Simulation summary

* Sn₂SeS₃, 2D slab, under an in-plane biaxial strain of +1.5%: PET-OMat-S (machine-learned potential) lowest optical phonon at the zone centre (negative if imaginary) 63.99 cm⁻¹
* W₂S₃Se (#164), +2.4% biaxial strain parallel to (0001): GFN1-xTB (tight binding) lowest optical phonon at the zone centre (negative if imaginary) 15.61 cm⁻¹
* AlGaP₂ (#160): PET-OMat-S (machine-learned potential) lowest optical phonon at the zone centre (negative if imaginary) 92.29 cm⁻¹
* WPI, 2D slab: DFT-PBE lowest optical phonon at the zone centre (negative if imaginary) 81.83 cm⁻¹
* Tl₂EuNa (#123): SevenNet-l3i5 (machine-learned potential) lowest optical phonon at the zone centre (negative if imaginary) 37.04 cm⁻¹
* Be₂CsBO₃F₂ (#155): DFT-PBE lowest optical phonon at the zone centre (negative if imaginary) 65.36 cm⁻¹, mean electronic relative permittivity 2.276, long-wavelength refractive index (mean over directions) 1.509, birefringence (extraordinary less ordinary index) -0.067; vs measured: size of the birefringence = 0.0614 (single crystal, at 546 nm)
* PbZnSSe (P3m1): DFT (LDA) lowest optical phonon at the zone centre (negative if imaginary) 15.40 cm⁻¹
* Ni₃Sb (#194): DFT (LDA) lowest optical phonon at the zone centre (negative if imaginary) 103.9 cm⁻¹
* thallium lead iodide (TlPbI₃) (#221), under an applied pressure of 2 GPa: rVV10 lowest optical phonon at the zone centre (negative if imaginary) -41.11 cm⁻¹
* GeSi₂O₆ (#5), +4.5% [010]/[100] shear strain: PET-OMat-S (machine-learned potential) lowest optical phonon at the zone centre (negative if imaginary) 121.0 cm⁻¹
* TlAgSe₂ (#119): DFT-PBEsol lowest optical phonon at the zone centre (negative if imaginary) 46.82 cm⁻¹
* CdAg (#227): DFT-PBEsol lowest optical phonon at the zone centre (negative if imaginary) 102.5 cm⁻¹
* GaInSe₂ (#160): PBE+D3(BJ) lowest optical phonon at the zone centre (negative if imaginary) 46.08 cm⁻¹
* B₂NSb (#160): DFT-PBEsol lowest optical phonon at the zone centre (negative if imaginary) -51.50 cm⁻¹
* TlAuTe₂ (#119), -0.75% biaxial strain parallel to (001): MACE-MPA-0 (machine-learned potential) lowest optical phonon at the zone centre (negative if imaginary) 25.99 cm⁻¹
* antimony telluride (Sb₂Te₃), 2D slab, under an in-plane biaxial strain of -1.5%: MACE-MPA-0+D3(BJ) (machine-learned potential) lowest optical phonon at the zone centre (negative if imaginary) 49.21 cm⁻¹
* ZrGe₂SiO₈ (#65), +0.8% biaxial strain parallel to (001): DFT-PBEsol lowest optical phonon at the zone centre (negative if imaginary) -29.42 cm⁻¹, mean electronic relative permittivity 4.543, long-wavelength refractive index (mean over directions) 2.131
* rock-salt InN (Fm-3m), +0.8% uniaxial strain along [001]: DFT-PBE lowest optical phonon at the zone centre (negative if imaginary) 218.6 cm⁻¹
* Cu₄Mg₂S₃Se₃ (#156): PET-MAD-S 1.6 (machine-learned potential) lowest optical phonon at the zone centre (negative if imaginary) 26.24 cm⁻¹
* Hf₃ZrSi₂Ge₂ (#6): SevenNet-l3i5 (machine-learned potential) lowest optical phonon at the zone centre (negative if imaginary) 73.78 cm⁻¹
* Ga₈Te₂Se₃S₃ (#156): MACE-MPA-0+D3(BJ) (machine-learned potential) lowest optical phonon at the zone centre (negative if imaginary) 14.62 cm⁻¹
* titanium dioxide (TiO₂) (#137): SevenNet-l3i5 (machine-learned potential) lowest optical phonon at the zone centre (negative if imaginary) 96.80 cm⁻¹
* MoW₂ (#164), +0.75% biaxial strain parallel to (0001): PET-MAD-S 1.6 (machine-learned potential) lowest optical phonon at the zone centre (negative if imaginary) 156.4 cm⁻¹
* Pd₂LaAs₂ (#139), +1% biaxial strain parallel to (001): DFT-PBE lowest optical phonon at the zone centre (negative if imaginary) 23.92 cm⁻¹